Simulation summary

Formula  Space group  Case  Functional  Result
tetragonal WZrSe<sub>5</sub>  I4mm, #107  -  rSCAN  DOS within ~0.2 eV of E<sub>F</sub> 0.539 states/eV per atom
orthorhombic Mo<sub>2</sub>W<sub>2</sub>Nb<sub>3</sub>  Fmm2, #42  +2.25% biaxial strain parallel to (001), zero out-of-plane strain  PBEsol  DOS within ~0.2 eV of E<sub>F</sub> 0.683 states/eV per atom; strain energy per atom 24.82 meV/atom; average in-plane stress (σ<sub>xx</sub> + σ<sub>yy</sub>)/2 (tensile > 0) 11.05 GPa